| Compound | System | Theory | Remark | C_Q (e²qQ/h) of ¹¹⁵In [MHz] |
|---|---|---|---|---|
| amorphous InGaZnO4 (cooled at 270 K/ps) | In atom (bonded to 6 O; 3.65 Å from the defect) at an O vacancy (charge 0; the missing O was bonded to 2 In and 1 Ga; nearest metals In at 1.7 Å, In at 2.1 Å, Ga at 2.4 Å, Ga at 3.1 Å and Ga at 3.4 Å) | HSE06 on r2SCAN geometries | such values missed their lab check, which had only other elements; a learned potential made the glass; the structure isn't a minimum in HSE06 | -190 |